Compound	Space group	Method	Density of electronic states g(E) within roughly 0.2 eV on either side of the Fermi level [states/eV per atom]
V4Cr3 intermetallic	Cm	DFT (r2SCAN)	0.981